HSE06 gives Ta7CrAu4 (space group I4mm) an enthalpy of formation of -0.02 eV per atom. PBEsol gives Co3Ni4 (space group I4/mmm) an enthalpy of formation of -0.01 eV per atom.